{"compound": "Sc(C2H3O3N2)(OH)F", "space_group": "P21", "system": "gap: HSE06, wavelength: 589, thickness: 500", "method": "r²SCAN", "calculated Kane energy parameter of the lowest vertical band-to-band transition [eV]": 0.02}
{"compound": "SrSb2Te8Se2", "space_group": "C222_1, orthorhombic", "method": "r²SCAN", "calculated Kane energy parameter of the lowest vertical band-to-band transition [eV]": 0.41}
{"compound": "Na5CuSb2", "space_group": "Pmma, orthorhombic", "method": "r²SCAN", "calculated Kane energy parameter of the lowest vertical band-to-band transition [eV]": 2.47}
{"compound": "La2Ti4O11", "space_group": "P2_1, monoclinic", "system": "gap: HSE06, wavelength: 589, thickness: 500", "method": "r²SCAN", "calculated Kane energy parameter of the lowest vertical band-to-band transition [eV]": 0.05}
{"compound": "Na4CuO3", "space_group": "Immm", "method": "r²SCAN+U", "calculated Kane energy parameter of the lowest vertical band-to-band transition [eV]": 0.00, "calculated absorption onset relative to the band gap [eV]": 0.69, "birefringence value (Δn) at λ = 589 nm": 0.573, "real refractive index (589 nm)": 1.82}
{"compound": "CdScInO4", "space_group": "Pnma", "method": "r²SCAN", "calculated Kane energy parameter of the lowest vertical band-to-band transition [eV]": 0.00}
{"compound": "ZnGa4Se5", "space_group": "P-3m1", "method": "r²SCAN", "calculated Kane energy parameter of the lowest vertical band-to-band transition [eV]": 2.61}
{"compound": "NaHoF4", "space_group": "I4_1/a, tetragonal", "system": "gap: HSE06, wavelength: 589, thickness: 500", "method": "r²SCAN", "remark": "4f levels left out", "calculated Kane energy parameter of the lowest vertical band-to-band transition [eV]": 0.00}
{"compound": "K8ZnTe2Se4", "space_group": "I-4, tetragonal", "method": "r²SCAN", "calculated Kane energy parameter of the lowest vertical band-to-band transition [eV]": 0.03}
{"compound": "CuSbTeSe", "space_group": "P3m1, trigonal", "method": "r²SCAN", "calculated Kane energy parameter of the lowest vertical band-to-band transition [eV]": 1.62}
{"compound": "CrNbO4", "space_group": "I4_1md, tetragonal", "system": "gap: HSE06, wavelength: 193, thickness: 500", "method": "r²SCAN+U", "calculated Kane energy parameter of the lowest vertical band-to-band transition [eV]": 0.00}
{"compound": "MnPdO4", "space_group": "Fdd2", "system": "gap: HSE06, wavelength: 193, thickness: 500", "method": "r²SCAN+U", "calculated Kane energy parameter of the lowest vertical band-to-band transition [eV]": 0.01}
{"compound": "ScPSe4", "space_group": "C2/m, monoclinic", "method": "r²SCAN", "calculated Kane energy parameter of the lowest vertical band-to-band transition [eV]": 0.00}
{"compound": "Mg3As2I12", "space_group": "P-3, trigonal", "method": "r²SCAN", "calculated Kane energy parameter of the lowest vertical band-to-band transition [eV]": 0.39}
{"compound": "NaPrS2", "space_group": "P4/mmm, tetragonal", "method": "r²SCAN+rVV10", "remark": "4f levels left out", "calculated Kane energy parameter of the lowest vertical band-to-band transition [eV]": 0.00}
{"compound": "LaMg2NbN4", "space_group": "I-42m, tetragonal", "method": "r²SCAN", "calculated Kane energy parameter of the lowest vertical band-to-band transition [eV]": 0.29}